compound  case  theory  remark  result
the reaction Ni(Me-amd)2* → Ni(Me-amd)* + Me-amd* on Ni/Si-terminated NiSi(111) precovered with 2.6 H per nm²  1.54 nm² cell, Me-amd: N,N'-dimethylacetamidinate  rev-vdW-DF2  the saddle has no imaginary mode on a rigid slab  length of the breaking Ni-N bond in the transition state 2.20 Å; total net Bader charge of the adsorbed species in the TS geometry -1.54 e; ΔZPE‡ (forward) -0.02 eV
reaction NiCp(NO)* → Ni(Cp)* + NO* on Ni-terminated δ-Ni2Si(100) (axes b < a < c) precovered with 5.7 CH3 per nm²  supercell area of 1.05 nm²  rev-vdW-DF2  the layer rearranges into a higher form than its reference, and a lower one may exist; DFT didn't follow the whole path  length of the breaking Ni-N bond in the transition state 2.51 Å; abs(ν_imag) at the TS, rigid slab 94 cm^-1; total net Bader charge of the adsorbed species in the TS geometry -0.37 e; ΔZPE‡ (forward) -0.03 eV